DFT results

Within vdW-DF3-opt2, titanium monosulfide (P-6m2) (at 16 gigapascals) is found to have a density of states within about 0.2 eV of the Fermi level of 0.156 states/eV per atom and a mean Fermi velocity of 2.333 10⁵ m/s.
Within PET-MAD-S 1.6+D3(BJ) (machine-learned potential), Te2AsPCl2 (Cm) is found to have a lowest optical phonon at the zone centre (negative if imaginary) of 27.21 cm⁻¹.
C10H7As3 (P-1) was studied in r2SCAN+D3(BJ), where its energy of formation equals 0.23 eV per atom.
In2Al3As3Sb2 (Imm2) was studied in PBEsol, where its mean electron mass equals 0.05 electron masses.
Hf4AuHgC2 (P-6m2) was studied in PBEsol, where its volume equals 16.4 Å³ per atom.
Rh4Ni3PtGe4 (P-43m) (at 9 gigapascals) was studied in PBEsol, where its density of states within about 0.4 eV of the Fermi level equals 0.430 states/eV per atom.
Pb2RuTaO6 (P4/mmm) was studied in rMS-RPBEl, where its net moment equals 0.10 μB per atom.
Cd2LaNi (Cmcm) was studied in SevenNet-l3i5 (machine-learned potential), where its volume equals 22.4 Å³ per atom.